First-principles data

r2SCAN+rVV10 run on tetragonal YTa2Ni2 [I4/mmm, no. 139] finished: volume = 17.8 Å³ per atom
WC run on Ti3Ru4Pt [Pmmm] (remark: doubtful: it includes the strain energy of another functional's geometry) finished: formation energy = -0.51 eV per atom
DFT (r2SCAN) run on orthorhombic Ta2O5 [Pmmn, no. 59], -1% equibiaxial strain in (001) finished: lowest optical phonon at the zone centre (negative if imaginary) = 25.22 cm⁻¹, mean lattice thermal conductivity at 300 K = 10.87 W/(m K), mean lattice thermal conductivity at 300 K with a single isotope of each element = 10.88 W/(m K) [experiment: Ta2O5 (phase not stated): thermal conductivity 0.2 W/(m K) (thin film coating, photothermal displacement)]
PET-OMAD-S (machine-learned potential) run on hexagonal CsLiTe [P-6m2, no. 187] finished: shear modulus (Hill average) = 10.27 GPa, Young's modulus (Hill average) = 25.77 GPa, elastic constant C11 = 35.66 GPa, elastic constant C12 = 14.57 GPa, elastic constant C13 = 7.49 GPa, elastic constant C33 = 29.59 GPa
DFT (LDA) run on tetragonal Ag2AsPN4 [I-4, no. 82] finished: calculated band gap = 1.27 eV
HISS run on orthorhombic SrTiSi2O7 [Cmcm, no. 63] finished: volume = 12.4 Å³ per atom
hybrid DFT (HSE06) run on Sn2PbSiO8 [C2/m], on the lattice of Sn2GeSiO8 finished: calculated smallest direct gap = 3.131 eV
DFT (r2SCAN) run on monoclinic K2HgBr2Cl2 [C2/m, no. 12] finished: mean electronic relative permittivity = 3.091, long-wavelength refractive index (mean over directions) = 1.758